Calculated properties

Q: What does AM05 give for Rh4Ni (C2/m)?
A: The net spin moment is 0.13 μB per atom.

Q: What does r²SCAN+D3(BJ) give for WV₂S₅Te (Cm)?
A: The net spin moment is 0.18 μB per atom.